At the r2SCAN meta-GGA level, Ba5Sb2O2 in C2/m shows a splitting between the lowest and next conduction bands at the conduction band minimum of 0.39 eV, a smallest energy separation to the next band among states near the valence band maximum of 0.13 eV, a lowest hole effective mass in any crystal direction of 0.91 m_e, a largest principal effective mass of holes of 6.72 m_e, an abs(E_v↑ − E_v↓) of 0.00 eV and a vertical energy spacing from the valence band edge to the next band below of 0.39 eV.

According to HSE06 hybrid DFT, Ge3As2P in C2/m has a theoretical smallest valence-to-conduction band separation at the same k-point of 0.91 eV and a theoretical energy gap including spin-orbit interaction of 0.85 eV.

According to NEVPT2, magnesium cadmium telluride (Mg2CdTe3) in Cc has an E(⁴T_1(F)) of Co²⁺ of 0.63 eV and a Co²⁺ ⁴A_2 → ⁴T_1(P) transition energy of 2.23 eV.

According to r2SCAN meta-GGA, the intermetallic V4Al5(001) surface in Fmmm has a vacuum work function of 4.53 eV.

At the the study of adsorption in the RPA (on RPBE's orbitals and structures) level, the (0001) surface of Nb2GaC MAX phase in P63/mmc (sites: 2) shows a RPA energy of CO bound to a single surface atom minus that at its lowest-energy other site of 0.80 eV.

According to r2SCAN meta-GGA, intermetallic Sm3Pd7Ga4 in C2/m has a D_calc of 9.62 g/cm³, a signed distance to the hull of all other phases (positive above) of 6 meV atom⁻¹ and a total density of states (TDOS) at E_F of 0.40 per eV per atom.

At the r2SCAN meta-GGA level, B1 C26 Hf27 in Fm-3m (spin-restricted) shows a D_calc of 12.61 g/cm³, an E_coh of 8.02 eV/atom and a total density of states (TDOS) at E_F of 0.132 per eV per atom.

According to r2SCAN meta-GGA, nickel oxide (Ni3O4) in Cmmm has an E_form of -1.12 eV/atom.